First-principles data

compound	symmetry	system	theory	remark	result
amorphous TiSi2O6	-	one N2 molecule, at one cell's lowest site, centred 3.13 Å from the nearest atom of the undisturbed glass, closest contact N to O 3.10 Å	PBE0-D3(BJ) on r2SCAN+rVV10 geometries	not checked against measurements; a learned potential made the glass	solution energy (from the free gas, negative if bound) -0.31 eV
TiSi2	Cmcm	point defect Os_Si, the lowest of the inequivalent sites	optB86b-vdW on r2SCAN geometries	not checked against measurements	solution energy (against bulk Os and bulk Si) 0.62 eV
ZrC	Fm-3m	Na on Zr's site	r2SCAN	not checked against measurements	solution energy (against bulk Na and bulk Zr) 7.18 eV
TaN	P-6m2	interstitial Br, most stable site, Br takes a site of N and pushes that atom out, Br next to 6 N and 6 Ta, host N displaced off the lattice sites, Br taken from HBr with release of H2	r2SCAN	not checked against measurements; the small cell strains the interstitial, raising its energy	solution energy (without zero-point energy) 12.33 eV; solution energy (with zero-point energy) 12.36 eV
Ni2Si	Pnma	point defect Ag_Si	RPBE on r2SCAN geometries	not checked against measurements	solution energy (against bulk Ag and bulk Si) 2.29 eV
NbSi2	P6222	point defect Mg_Nb	PBEsol on r2SCAN geometries	not checked against measurements	solution energy (against bulk Mg and bulk Nb) 2.86 eV
PtAl2	Fm-3m	Zn on Al's site	optB86b-vdW on r2SCAN geometries	not checked against measurements	solution energy (against bulk Zn and bulk Al) 0.81 eV
AlV2C	P63/mmc	point defect Au_V	optB86b-vdW on r2SCAN geometries	not checked against measurements	solution energy (against bulk Au and bulk V) 3.16 eV